{"compound": "non-crystalline InGaZnO4", "system": "Ga atom (bonded to 5 O; 3.94 Å from the defect) at interstitial H (charge -1; as H on metal; nearest metals Ga at 1.6 Å, Zn at 1.8 Å, Zn at 2.9 Å, Ga at 3.1 Å and Zn at 3.5 Å)", "method": "r2SCAN", "remark": "not checked against measurements; a learned potential made the glass; usually not the lowest form at this charge; includes a lasting rearrangement of the glass; without the cell's charged background, about 0.2 eV higher per unit of positive charge; with the core hole its sign may differ", "initial-state contribution to the Ga 1s binding energy shift from the average over Ga atoms in the defect-free film [eV]": -0.03, "Ga 1s BE shift (initial state only, same atom, defective minus pristine) [eV]": 0.20}
{"compound": "amorphous oxide with a metal composition of In:Ga:Zn = 4:2:3", "system": "Ga atom (bonded to 4 O; to 5 O without the defect; 2.31 Å from the defect) at an O vacancy (charge +2; the missing O was bonded to 2 In, 1 Ga and 1 Zn; nearest metals Zn at 2.0 Å, In at 2.2 Å, Ga at 2.3 Å, In at 2.6 Å and Zn at 3.1 Å)", "method": "r2SCAN", "remark": "not checked against measurements; a learned potential made the glass; without the cell's charged background, about 0.2 eV higher per unit of positive charge; with the core hole its sign may differ", "initial-state contribution to the Ga 1s binding energy shift from the average over Ga atoms in the defect-free film [eV]": 0.13, "Ga 1s BE shift (initial state only, same atom, defective minus pristine) [eV]": -0.01}
{"compound": "non-crystalline Ga2O3", "system": "Ga atom (bonded to 4 O; 2.69 Å from the defect) at interstitial H (charge +1; as a hydroxyl; nearest metals Ga at 2.4 Å, Ga at 2.5 Å, Ga at 2.6 Å, Ga at 2.6 Å and Ga at 2.7 Å)", "method": "r2SCAN", "remark": "not checked against measurements; a learned potential made the glass; without the cell's charged background, about 0.2 eV higher per unit of positive charge; with the core hole its sign may differ", "initial-state contribution to the Ga 1s binding energy shift from the average over Ga atoms in the defect-free film [eV]": 0.16, "Ga 1s BE shift (initial state only, same atom, defective minus pristine) [eV]": 0.28}
{"compound": "amorphous oxide with a metal composition of In:Ga:Zn = 1:1:2", "system": "Ga atom (bonded to 4 O; 3.83 Å from the defect) at an O vacancy (charge 0; the missing O was bonded to 1 Ga and 3 Zn; nearest metals Ga at 1.4 Å, Zn at 1.7 Å, Zn at 2.0 Å, Zn at 2.2 Å and In at 2.9 Å)", "method": "r2SCAN", "remark": "not checked against measurements; a learned potential made the glass; with the core hole its sign may differ", "initial-state contribution to the Ga 1s binding energy shift from the average over Ga atoms in the defect-free film [eV]": -0.03, "Ga 1s BE shift (initial state only, same atom, defective minus pristine) [eV]": 0.00}